tetragonal HfMo2Ga2 (P4/mbm), (100) slab, 10.3-Å-thick slab | HSE06 (remark: doubtful: it includes the strain energy of another functional's geometry) | specific surface energy: 2.81 J m⁻²
hexagonal Ta2IrAl3 (P63/mmc), (10-10) slab, 4.4-Å-thick slab | HSE06 (remark: doubtful: it includes the strain energy of another functional's geometry) | specific surface energy: 2.22 J m⁻²
cubic MgNbRuAl (F-43m), (110) slab, 8.8-Å-thick slab | r²SCAN | specific surface energy: 2.01 J m⁻²
tetragonal WMo2Cr (P4mm), (110) slab, 8.7-Å-thick slab | PET-OMat-S (machine-learned potential) | specific surface energy: 2.88 J m⁻²
tetragonal Hg5SeTe4 (I-4), (100) slab, 10.2-Å-thick slab | r²SCAN | specific surface energy: 0.21 J m⁻²
Nb5Ru3 (P4/mmm), (110) surface, 11.2 Å film | r²SCAN | specific surface energy: 2.26 J m⁻²
monoclinic ZnSeF (C2), (100) slab, 10.2-Å-thick slab | SevenNet-l3i5 (machine-learned potential) | specific surface energy: 0.24 J m⁻²
orthorhombic Co2Pt2Cu (Imm2), (110) slab, 6.4-Å-thick slab | HSE06 (remark: doubtful: it includes the strain energy of another functional's geometry) | specific surface energy: 1.38 J m⁻²